Computed values

With r2SCAN+U, we obtain for K3Li2VF8 in P-3m1 a V atomic magnetic moment μ(V) of 1.53 μB. With r2SCAN, we obtain for Fe3Ir in P4/mmm an Ir atomic magnetic moment μ(Ir) of 0.81 μB. Calculations on K2NaPuBr6 in P21/c with r2SCAN+U yield a Pu atomic magnetic moment μ(Pu) of 4.81 μB. Calculations on MnOsSb2O6 in P21/c with r2SCAN+U yield a Mn atomic magnetic moment μ(Mn) of 4.22 μB and an Os atomic magnetic moment μ(Os) of -0.91 μB.